According to collision-limit rate theory on PW6B95-D3(BJ)//ωB97X-D3(BJ), the vapor-phase conversion of TiH$_{3}$F and BH$_{3}$ into TiH$_{4}$ and BH$_{2}$F by exchange of ligands (remark: not checked against measurements; no saddle was found, and the real rate may be far lower; the pair may be trapped as a complex) has a decadic logarithm of an upper limit on the reaction rate constant in cm³ per molecule per second at 100 °C in the high-pressure limit of -22.2, a decadic logarithm of an upper limit on the reaction rate constant in cm³ per molecule per second at 200 °C in the high-pressure limit of -19.4, a decadic logarithm of an upper limit on the reaction rate constant in cm³ per molecule per second at 300 °C in the high-pressure limit of -17.6 and a decadic logarithm of an upper limit on the reaction rate constant in cm³ per molecule per second at 400 °C in the high-pressure limit of -16.3.

At the collision-limit rate theory on CCSD(T)//ωB97X-D3(BJ) level, the vapor-phase conversion of SnHCl and BH$_{3}$ into SnH$_{2}$ and BH$_{2}$Cl by exchange of ligands (remark: not checked against measurements; no saddle was found, and the real rate may be far lower; the pair may be trapped as a complex) shows a decadic logarithm of an upper limit on the reaction rate constant in cm³ per molecule per second at 100 °C in the high-pressure limit of -14.5, a decadic logarithm of an upper limit on the reaction rate constant in cm³ per molecule per second at 200 °C in the high-pressure limit of -13.4, a decadic logarithm of an upper limit on the reaction rate constant in cm³ per molecule per second at 300 °C in the high-pressure limit of -12.6 and a decadic logarithm of an upper limit on the reaction rate constant in cm³ per molecule per second at 400 °C in the high-pressure limit of -12.1.

At the collision-limit rate theory on CCSD(T)//ωB97X-D3(BJ) level, the vapor-phase conversion of ScH$_{2}$Br and AlH$_{3}$ into ScH$_{3}$ and AlH$_{2}$Br by exchange of ligands (remark: not checked against measurements; no saddle was found, and the real rate may be far lower; the pair may be trapped as a complex) shows a decadic logarithm of an upper limit on the reaction rate constant in cm³ per molecule per second at 100 °C in the high-pressure limit of -19.9, a decadic logarithm of an upper limit on the reaction rate constant in cm³ per molecule per second at 200 °C in the high-pressure limit of -17.6, a decadic logarithm of an upper limit on the reaction rate constant in cm³ per molecule per second at 300 °C in the high-pressure limit of -16.2 and a decadic logarithm of an upper limit on the reaction rate constant in cm³ per molecule per second at 400 °C in the high-pressure limit of -15.1.

At the collision-limit rate theory on PW6B95-D3(BJ)//ωB97X-D3(BJ) level, the gas-phase protolysis Mo(NH2)3Cl + NH3 → Mo(NH2)4 + HCl (remark: the same calculation in ωB97M-V missed its lab check on rates; no saddle was found, and the real rate may be far lower; needs a change of spin, so may be far slower) shows a log₁₀ k$_{∞}$ at 100 °C (upper limit, singlet PES, k$_{∞}$ in cm³ molec⁻¹ s⁻¹) of -23.2, a log₁₀ k$_{∞}$ at 200 °C (upper limit, singlet PES, k$_{∞}$ in cm³ molec⁻¹ s⁻¹) of -20.6, a log₁₀ k$_{∞}$ at 300 °C (upper limit, singlet PES, k$_{∞}$ in cm³ molec⁻¹ s⁻¹) of -18.9 and a log₁₀ k$_{∞}$ at 400 °C (upper limit, singlet PES, k$_{∞}$ in cm³ molec⁻¹ s⁻¹) of -17.7.

According to collision-limit rate theory on CCSD(T)//ωB97X-D3(BJ), Ti(NH$_{2}$)$_{2}$F$_{2}$ + NH$_{3}$ → Ti(NH$_{2}$)$_{3}$F + HF (gas-phase protonolysis) (remark: the same calculation in ωB97M-V missed its lab check on rates; no saddle was found, and the real rate may be far lower) has a decadic logarithm of an upper limit on the reaction rate constant in cm³ per molecule per second at 100 °C in the high-pressure limit of -23.1, a decadic logarithm of an upper limit on the reaction rate constant in cm³ per molecule per second at 200 °C in the high-pressure limit of -20.2, a decadic logarithm of an upper limit on the reaction rate constant in cm³ per molecule per second at 300 °C in the high-pressure limit of -18.3 and a decadic logarithm of an upper limit on the reaction rate constant in cm³ per molecule per second at 400 °C in the high-pressure limit of -16.9.

According to collision-limit rate theory on CCSD(T)//ωB97X-D3(BJ), the vapor-phase conversion of TaH$_{2}$F$_{3}$ and AlH$_{3}$ into TaH$_{3}$F$_{2}$ and AlH$_{2}$F by exchange of ligands (remark: not checked against measurements; no saddle was found, and the real rate may be far lower; the pair may be trapped as a complex) has a decadic logarithm of an upper limit on the reaction rate constant in cm³ per molecule per second at 100 °C in the high-pressure limit of -9.4, a decadic logarithm of an upper limit on the reaction rate constant in cm³ per molecule per second at 200 °C in the high-pressure limit of -9.3, a decadic logarithm of an upper limit on the reaction rate constant in cm³ per molecule per second at 300 °C in the high-pressure limit of -9.3 and a decadic logarithm of an upper limit on the reaction rate constant in cm³ per molecule per second at 400 °C in the high-pressure limit of -9.2.